Calculated properties

lanthanum nickel silicide LaNiSi (space group I41md, tetragonal), -3% biaxial strain in the (001) plane, other dimensions held by DFT (LDA) => theoretical VBM–CBM gap 0.00 eV [experiment: unstrained LaNiSi (I41md): band gap 0 eV (a metal, no gap)]
indium gallium scandium arsenide InGaScAs3 (space group I4mm, tetragonal) by DFT-r2SCAN => theoretical VBM–CBM gap 0.00 eV